First-principles data

α-quartz SiO2(0001) at a coverage of 9.7 F nm⁻², etch step (*O)SiF3 + COF2(g) → *OCOF + SiF4(g) (COF2 breaking the last Si-O back bond; once the site has reacted with 1 HF), 1.44 nm² cell / r²SCAN+rVV10 / length of the new O-C bond in the product: 1.31 Å